First-principles data

Task: estimate the r2SCAN+rVV10 result for ZnO in the flat-layer P6_3/mmc-type hexagonal structure (planarity imposed), 50% of cation sites occupied by Ca (stress-free, one quasi-random Zn24Ca24O48 cell).
Answer: mean Bader net atomic charge on zinc 1.26 e, mean Bader net atomic charge on calcium 1.52 e and mean Bader net atomic charge on oxygen -1.39 e

Q: What does r2SCAN+rVV10 give for monoclinic (P21/c) ZrO2 with Zn on 3.12% of the cation sites and Mo on 3.12% of the cation sites (stress-free, one quasi-random Zr30ZnMoO64 cell)?
A: The mean Bader net atomic charge on zinc is 1.42 e, the mean Bader net atomic charge on zirconium is 2.68 e, the mean Bader net atomic charge on molybdenum is 2.84 e and the mean Bader net atomic charge on oxygen is -1.32 e.

Q: What does r2SCAN+rVV10 give for Mg-substituted wurtzite ZnO (50% cation-site substitution) ((0001) film at +1% biaxial strain, one quasi-random Zn24Mg24O48 cell)?
A: The mean Bader net atomic charge on zinc is 1.27 e, the mean Bader net atomic charge on magnesium is 1.73 e and the mean Bader net atomic charge on oxygen is -1.50 e.

Q: What does r2SCAN+rVV10 give for (Na, Ga)-codoped w-ZnO with Na on 25% and Ga on 25% of cation sites (stress-free, one quasi-random Zn24Na12Ga12O48 cell)?
A: The mean Bader net atomic charge on zinc is 1.28 e, the mean Bader net atomic charge on sodium is 0.86 e, the mean Bader net atomic charge on gallium is 1.89 e and the mean Bader net atomic charge on oxygen is -1.33 e.

Q: What does r2SCAN+rVV10 give for zincblende ZnO with 16.7% Be cation substitution (stress-free, one quasi-random Zn40Be8O48 cell)?
A: The mean Bader net atomic charge on zinc is 1.28 e, the mean Bader net atomic charge on beryllium is 1.76 e and the mean Bader net atomic charge on oxygen is -1.36 e.

Task: estimate the r2SCAN+rVV10 result for wurtzite ZnO (stress-free).
Answer: mean Bader net atomic charge on zinc 1.29 e and mean Bader net atomic charge on oxygen -1.29 e

Q: What does r2SCAN+rVV10 give for (Li, B)-codoped w-ZnO with Li on 8.33% and B on 8.33% of cation sites (stress-free, one quasi-random Zn40Li4B4O48 cell)?
A: The mean Bader net atomic charge on zinc is 1.29 e, the mean Bader net atomic charge on lithium is 0.89 e, the mean Bader net atomic charge on boron is 2.41 e and the mean Bader net atomic charge on oxygen is -1.35 e.

Q: What does r2SCAN+rVV10 give for B1-phase ZnO with Mg occupying 66.7% of cation sites (stress-free, one quasi-random Mg32Zn16O48 cell)?
A: The mean Bader net atomic charge on zinc is 1.31 e, the mean Bader net atomic charge on magnesium is 1.75 e and the mean Bader net atomic charge on oxygen is -1.60 e.

Q: What does r2SCAN+rVV10 give for (Li, Al)-codoped w-ZnO with Li on 4.17% and Al on 4.17% of cation sites (stress-free, one quasi-random Zn44Li2Al2O48 cell)?
A: The mean Bader net atomic charge on zinc is 1.29 e, the mean Bader net atomic charge on lithium is 0.89 e, the mean Bader net atomic charge on aluminum is 2.56 e and the mean Bader net atomic charge on oxygen is -1.32 e.